Q: What does DFT (PBEsol) give for In4SiO8 [C2/m]?
A: The conduction-band effective mass is 0.23 mₑ.

Q: What does DFT (PBEsol) give for Ag2Al2S2TeSe [P1]?
A: The conduction-band effective mass is 0.16 mₑ.